{"formula": "alpha-cristobalite SiO₂ (101) surface carrying 4.9 × 10¹⁴ single silanols/cm²", "case": "band of the antisymmetric C-H stretch of CH3 bonded to Al (2 modes per cell) at the reacting site after the step O-SiMe3* + AlMe2(OiPr) → O-AlMe(OiPr)* + SiMe4 (earlier: SiMe3(NMe2) binds at O-H and loses NMe2 as HNMe2), simulation cell of 1.6 nm²", "xc": "rev-vdW-DF2", "remark": "the product may have lower forms", "⟨d⟩ of the stretching bonds [angstrom]": 1.104}
{"formula": "β-Si₃N₄(0001) (OH: 6.0 nm⁻², NH: 6.0 nm⁻²)", "case": "band of the O-H stretch of hydrogen-bonded OH bonded to Si (one mode per cell) at the reacting site after the step O-H* + HfCl4 → O-HfCl3* + HCl, simulation cell of 1.5 nm²", "xc": "r²SCAN+rVV10", "remark": "the product may have lower forms", "⟨d⟩ of the stretching bonds [angstrom]": 0.968, "bond-parallel Cartesian force constant k∥ between the two bonded atoms [eV/Å²]": 45.8, "dHB(H···N) [angstrom]": 2.11}